CsHgInBr₆ (#149) | r²SCAN | ρ_calc 4.258 g/cm3 | avg. NN distance r_NN 2.819 Å | lattice parameter along the a axis 7.118 Å | lattice constant c 8.245 Å | average Br-site bond length (2 nearest neighbors) 2.763 Å
SnHg₄Se₂Te₃ (#160) | HSE | E_f -0.1 eV per atom
SnTiSe₂Te₂ (#10) | r2SCAN+rVV10 | density of states N(E) averaged over approximately E_F ± 0.2 eV 0.253 states/eV per atom | G_VRH 15.93 GPa | modulus of elasticity (Hill average) 40.91 GPa | VRH Poisson's ratio 0.284
Co₃CuAl₂ (#99) | optB88-vdW | density of states N(E) averaged over approximately E_F ± 0.2 eV 0.770 states/eV per atom | spin polarization ratio near the Fermi energy -41.21 % | maximum site-projected spin moment 1.330 μB